We ran ωB97M-V/SMD//B3LYP-D4 with 12 explicit outer waters on Ni(C<sub>7</sub>H<sub>6</sub>N<sub>2</sub>)(H<sub>2</sub>O)<sub>5</sub>²⁺ (aq) (octahedral, triplet, ligand bound by 1 ring N, protonated at ring N; ligand, in any protonation state: benzimidazole) and found that its total intrinsic atomic orbital (IAO) charge on the outer waters is 0.40 e.
When CHCHCCCH* → CHCCCH* + CH* over the Si-terminated (011) facet of IrSi (b < a < c) is calculated with harmonic transition-state theory on optB88-vdW//rev-vdW-DF2 (remark: the same calculation in rev-vdW-DF2 missed its lab check on barriers), the log10(k<sub>1</sub>/s⁻¹), forward step, T = 200 °C is -6.3, the log10(k<sub>1</sub>/s⁻¹), forward step, T = 300 °C is -3.0, the log10(k<sub>1</sub>/s⁻¹), forward step, T = 400 °C is -0.6 and the log10 of the site-normalized backward rate constant in s⁻¹ at unit coverages, 300 °C is 10.0.
We ran r2SCAN+rVV10 on the reaction MoCl5 → MoCl4* + Cl* at a full inhibitor layer of methanesulfonic acid (bound by MeSO3H + OH* → CH3SO3* + H2O; 3.6 per nm²) on amorphous Al2O3 with 7.2 OH per nm² (1.11 nm² cell) (remark: one patch of a glass that a learned potential made; the slab has a lower form) and found that its transition-state Bader charge of the reacting Al atom is 2.59 e, its transition-state Bader charge of the reacting O atom is -1.30 e, its transition-state Bader charge of the reacting Mo atom is 2.17 e and its transition-state Bader charge of the reacting Cl atom is -0.77 e.
We ran harmonic transition-state theory on optB88-vdW//rev-vdW-DF2 on Cl–Si bond scission of SiCl* to Cl* + Si* over Ru(0001) (remark: the same calculation in rev-vdW-DF2 missed its lab check on barriers) and found that its log10(k<sub>1</sub>/s⁻¹), forward step, T = 200 °C is 7.6, its log10(k<sub>1</sub>/s⁻¹), forward step, T = 300 °C is 8.5, its log10(k<sub>1</sub>/s⁻¹), forward step, T = 400 °C is 9.1 and its log10 of the site-normalized backward rate constant in s⁻¹ at unit coverages, 300 °C is 6.3.
When the gas-phase dissociative electron attachment e⁻ + OsOF3 → OsOF2⁻ + F is calculated with B2GP-PLYP-D3(BJ)//ωB97X-D3(BJ) (remark: not checked against measurements), the thermodynamic threshold energy at 0 K is 1.29 eV.
When initially bare TiN(100), after replacing 2.8 N per nm² by 2 O each (0.71 nm² slab cell) is calculated with r2SCAN+rVV10 (remark: a rebuilt layer, which a real surface needn't reach), the Bader charge state (average net charge) of newly added O attached to 1 Ti is -0.89 e and the mean bonded O-Ti interatomic distance, added O attached to 1 Ti is 1.618 Å.
We ran r2SCAN-D4//PBE0-D3(BJ) on the gas-phase reaction W2O2F8 → 2 WOF4 (remark: not checked against measurements) and found that its reaction enthalpy for dissociation at 298 K is 57.4 kJ/mol.
When a slab model of the orthorhombic Pca21 Hf<sub>0.5</sub>Zr<sub>0.5</sub>O<sub>2</sub> (101) surface (free-standing, 8 cation layers) (polar c axis, alternating Hf and Zr planes, 1×2 supercell, 1 OH⁻ adsorbed on the positive surface and 1 H⁺ on the negative surface per 74 Å² cell) is calculated with r2SCAN+rVV10 (remark: not checked against measurements), the cation interlayer relaxation Δd_7,8 vs. bulk (counted from the P+ surface) is -10.5 %.